| compound | system | functional | remark | result |
|---|---|---|---|---|
| methylated amorphous SiO2 (a model of SiOCH), with 2.8 Si-CH3 and 1.4 OH per nm² | reaction O-H* + AsH3 → O-AsH2* + H2, 1.45 nm² cell, gas at 10 Pa | transition-state theory on HSE06-D3(BJ)//r2SCAN+rVV10 | not checked against measurements; one patch of a glass that a learned potential made; the slab may have a lower form | decadic logarithm of the rate constant for release of the gaseous product from the surface in s⁻¹ at 250 °C 12.3 |
| amorphous Si3N4 with 4.3 NH2 and 4.3 NH per nm² | reaction N-H* + Ru(EtCp)2 → N-Ru(EtCp)* + EtCpH (Ru(EtCp)2 = bis(ethylcyclopentadienyl)ruthenium) at a full inhibitor layer of butanal (bound by butanal → C4H8O*; 0.9 per nm²), 1.16 nm² cell, gas at 10 Pa | transition-state theory on r2SCAN+rVV10 | not checked against measurements; its edge-sharing tetrahedra may be unusually reactive; one patch of a glass that a learned potential made; the slab has a lower form; with estimated vibrations | decadic logarithm of the rate constant for release of the gaseous product from the surface in s⁻¹ at 250 °C 9.0; log10 of the reactive sticking probability at 250 °C -19.7 |
| amorphous HfO2 with 6.7 OH per nm² | reaction O-H* + Hf(OtBu)4 → O-Hf(OtBu)3* + tBuOH (Hf(OtBu)4 = tetrakis(tert-butoxo)hafnium) at a full inhibitor layer of aniline (bound by aniline + OH* → C6H6N* + H2O; 4.2 per nm²), less one molecule per cell,, 1.19 nm² cell, gas at 10 Pa | transition-state theory on optB88-vdW//r2SCAN+rVV10 | not checked against measurements; a surface atom is drawn up, over an unknown barrier; one patch of a glass that a learned potential made; with estimated vibrations | decadic logarithm of the rate constant for release of the gaseous product from the surface in s⁻¹ at 250 °C 13.0 |
| amorphous Al2O3 with 7.2 OH per nm² | reaction O-H* + GaMe3 → O-GaMe2* + CH4 (GaMe3 = trimethylgallium) at a full inhibitor layer of (dimethylamino)trimethylsilane (bound by SiMe3(NMe2) + H* → SiC3H9* + C2H7N; 2.7 per nm²), less one molecule per cell,, 1.11 nm² cell, gas at 10 Pa | transition-state theory on r2SCAN+rVV10 | not checked against measurements; one patch of a glass that a learned potential made; the slab has a lower form; with estimated vibrations | decadic logarithm of the rate constant for release of the gaseous product from the surface in s⁻¹ at 250 °C 11.1; log10 of the reactive sticking probability at 250 °C 0.0 |